At the r²SCAN level, In₂AuNi (P-3m1) shows a reflectance at 450 nm of 61 %, a reflectance at 550 nm of 59 %, a reflectance at 633 nm of 61 % and a reflectance at 650 nm of 62 %.
At the r²SCAN level, Zn₃Ir₃Mg₂ (Amm2) shows a reflectance at 450 nm of 48 %, a reflectance at 550 nm of 52 %, a reflectance at 633 nm of 54 % and a reflectance at 650 nm of 55 %.
According to r2SCAN+U, IrMnO₄ (I4₁md) has a reflectance at 450 nm of 29 %, a reflectance at 550 nm of 27 %, a reflectance at 633 nm of 23 % and a reflectance at 650 nm of 22 %.
According to r²SCAN, Al₆Zn₂Ag₃ (R-3m) has a reflectance at 450 nm of 81 %, a reflectance at 550 nm of 81 %, a reflectance at 633 nm of 83 % and a reflectance at 650 nm of 84 %.
At the r²SCAN level, PdIr₅Zr₆ (P2/m) shows a reflectance at 450 nm of 39 %, a reflectance at 550 nm of 45 %, a reflectance at 633 nm of 59 % and a reflectance at 650 nm of 60 %.
At the r²SCAN level, Pt₂RhMg₆ (P-3m1) shows a reflectance at 450 nm of 56 %, a reflectance at 550 nm of 56 %, a reflectance at 633 nm of 61 % and a reflectance at 650 nm of 62 %.
At the r²SCAN level, Y3Ag2Ga3 (Cmcm) shows a reflectance at 450 nm of 38 %, a reflectance at 550 nm of 47 %, a reflectance at 633 nm of 52 % and a reflectance at 650 nm of 53 %.
At the r2SCAN+rVV10 level, Ba₂NaO (Cmme) shows a reflectance at 450 nm of 33 %, a reflectance at 550 nm of 44 %, a reflectance at 633 nm of 60 % and a reflectance at 650 nm of 62 %.
At the r²SCAN level, Al₅Zn₂Sr (Immm) shows a reflectance at 450 nm of 72 %, a reflectance at 550 nm of 68 %, a reflectance at 633 nm of 64 % and a reflectance at 650 nm of 63 %.
According to r²SCAN, Zr2AuC (Cmcm) has a reflectance at 450 nm of 44 %, a reflectance at 550 nm of 46 %, a reflectance at 633 nm of 46 % and a reflectance at 650 nm of 46 %.
According to r²SCAN, Mg2AgIn (I4/mmm) has a reflectance at 450 nm of 81 %, a reflectance at 550 nm of 80 %, a reflectance at 633 nm of 79 % and a reflectance at 650 nm of 78 %.
At the r2SCAN+rVV10 level, Y₄As₃Te (Pmmm) shows a reflectance at 450 nm of 35 %, a reflectance at 550 nm of 33 %, a reflectance at 633 nm of 30 % and a reflectance at 650 nm of 30 %.
At the r²SCAN level, Au6InSn (I4/mmm) shows a reflectance at 450 nm of 62 %, a reflectance at 550 nm of 67 %, a reflectance at 633 nm of 74 % and a reflectance at 650 nm of 75 %.
According to r²SCAN, Cu₄Sc₂CaSi₄ (Immm) has a reflectance at 450 nm of 49 %, a reflectance at 550 nm of 50 %, a reflectance at 633 nm of 48 % and a reflectance at 650 nm of 48 %.
At the r²SCAN level, InCo₄Nb (F-43m) shows a reflectance at 450 nm of 57 %, a reflectance at 550 nm of 55 %, a reflectance at 633 nm of 57 % and a reflectance at 650 nm of 58 %.
At the r²SCAN level, RuNi₈ (I4/mmm) shows a reflectance at 450 nm of 68 %, a reflectance at 550 nm of 68 %, a reflectance at 633 nm of 70 % and a reflectance at 650 nm of 70 %.
According to r²SCAN, CuTi₃C (Pm-3m) has a reflectance at 450 nm of 46 %, a reflectance at 550 nm of 58 %, a reflectance at 633 nm of 50 % and a reflectance at 650 nm of 47 %.
According to r2SCAN+rVV10, HgSn4Se8 (R-3m) has a reflectance at 450 nm of 34 %, a reflectance at 550 nm of 30 %, a reflectance at 633 nm of 26 % and a reflectance at 650 nm of 25 %.
According to r²SCAN, Al₆Au₁₂La (R-3m) has a reflectance at 450 nm of 67 %, a reflectance at 550 nm of 73 %, a reflectance at 633 nm of 74 % and a reflectance at 650 nm of 75 %.
According to r²SCAN, PtYbSi (Pnma) has a reflectance at 450 nm of 41 %, a reflectance at 550 nm of 47 %, a reflectance at 633 nm of 49 % and a reflectance at 650 nm of 51 %.
According to r²SCAN, AuCuSrP (P4/nmm) has a reflectance at 450 nm of 31 %, a reflectance at 550 nm of 37 %, a reflectance at 633 nm of 50 % and a reflectance at 650 nm of 50 %.
At the r²SCAN level, GaZn₅Rh₆ (Cmmm) shows a reflectance at 450 nm of 50 %, a reflectance at 550 nm of 48 %, a reflectance at 633 nm of 45 % and a reflectance at 650 nm of 45 %.
According to r2SCAN+rVV10, Y₂La₂CSb₂ (I4/mmm) has a reflectance at 450 nm of 37 %, a reflectance at 550 nm of 35 %, a reflectance at 633 nm of 30 % and a reflectance at 650 nm of 30 %.
According to r²SCAN, Cr2FeNi9 (P4/mmm) has a reflectance at 450 nm of 65 %, a reflectance at 550 nm of 64 %, a reflectance at 633 nm of 64 % and a reflectance at 650 nm of 64 %.